Calculated properties

| Formula | Symmetry | Theory | Reflectivity at 450 nm [%] | Reflectivity at 550 nm [%] | Reflectivity at 633 nm [%] | Reflectivity at 650 nm [%] |
|---|---|---|---|---|---|---|
| Y2ScZn | Imm2 | r2SCAN meta-GGA | 53 | 50 | 49 | 50 |
| TaNb3W2Mo6 | Immm | r2SCAN meta-GGA | 61 | 59 | 61 | 61 |
| Mn2Pd8S | P4/mmm | r2SCAN meta-GGA | 58 | 56 | 56 | 56 |
| ZrAgAu | Imm2 | r2SCAN meta-GGA | 50 | 55 | 53 | 53 |